4H polytype of SiC (P6₃mc) with boron substituted for 2.78% of its silicon atoms (1.3×10²¹ dopants per cm³), uncharged dopants in a regular array, each on a hexagonal site next to 4 carbon atoms, r2SCAN lattice as before doping, 3m symmetry at the dopant, SOC ignored / HSE06 on r²SCAN geometries (remark: not checked against measurements; another form is close in energy, and other methods may prefer it) / E(lowest split CBM level, doped) − E_CBM(undoped) 0.093 eV / spectral weight of the lowest level of the split conduction band edge 87 % / doping-induced energy shift of the second level from the bottom of the split CB edge manifold 0.276 eV / unfolding weight of the second CBM sublevel in order of increasing energy 12 %
4H-SiC (P63mc) doped with 3.8×10²⁰ cm⁻³ N (0.781% of the C sublattice), uncharged dopants in a regular array, each on a hexagonal site next to 4 silicon atoms, r2SCAN lattice as before doping, 3m symmetry at the dopant, SOC ignored / LAK on r²SCAN geometries (remark: not checked against measurements; another form is close in energy, and other methods may prefer it) / E(lowest split CBM level, doped) − E_CBM(undoped) -0.069 eV / spectral weight of the lowest level of the split conduction band edge 24 % / doping-induced energy shift of the second level from the bottom of the split CB edge manifold -0.013 eV / unfolding weight of the second CBM sublevel in order of increasing energy 74 %
Ge (Fd-3m) with Sn on 3.12% of the Ge sites (1.4×10²¹ cm⁻³), periodic array of neutral dopants, at the undoped r2SCAN lattice, no spin-orbit coupling, conduction band edge taken at L / LAK on r²SCAN geometries (remark: not checked against measurements) / E(lowest split CBM level, doped) − E_CBM(undoped) -0.011 eV / spectral weight of the lowest level of the split conduction band edge 74 % / doping-induced energy shift of the second level from the bottom of the split CB edge manifold 0.186 eV / unfolding weight of the second CBM sublevel in order of increasing energy 23 %
2H-WS₂ (space group P63/mmc) with Br replacing 1.56% of the S atoms (5.7×10²⁰ cm⁻³), layered bulk, periodic dopants (q = 0), undoped r2SCAN+rVV10 cell, w/o SOC / TASK on r²SCAN+rVV10 geometries (remark: not checked against measurements; its carriers are neither clearly free nor bound; the conduction band edge is ill-defined) / energy change from undoped to doped crystal for the lowest majority-spin sublevel of the conduction band minimum -0.258 eV / spectral weight of the lowest majority-spin level of the split conduction band minimum 19 % / doping-induced shift of the second-lowest sublevel of the split conduction band edge (majority spin) -0.109 eV / spectral weight of the second-lowest level into which the conduction band edge splits (majority spin) 29 % / shift on doping of the third-lowest level into which the conduction band edge splits (majority spin) -0.065 eV / spectral weight of the third-lowest level into which the conduction band edge splits (majority spin) 23 %